{"formula": "LiAl", "sg": "Fd-3m", "case": "lithium vacancy", "xc": "r2SCAN + defect scattering theory", "remark": "not checked against measurements; may not be converged with the cell's size", "residual resistivity per atomic percent in the dilute limit [μΩ cm per at.%]": 4.73}
{"formula": "W", "sg": "Im-3m", "case": "substitutional bismuth atom", "xc": "RPBE + defect scattering theory", "remark": "spin-orbit coupling would change it", "residual resistivity per atomic percent in the dilute limit [μΩ cm per at.%]": 9.92}
{"formula": "NiAl", "sg": "Pm-3m", "case": "Co on Ni's site", "xc": "PBEsol + defect scattering theory", "remark": "not checked against measurements; it's magnetic in only some functionals", "residual resistivity per atomic percent in the dilute limit [μΩ cm per at.%]": 1.58}
{"formula": "Al2Lu", "sg": "Fd-3m", "case": "interstitial chlorine", "xc": "PBEsol + defect scattering theory", "remark": "not checked against measurements", "residual resistivity per atomic percent in the dilute limit [μΩ cm per at.%]": 33.4}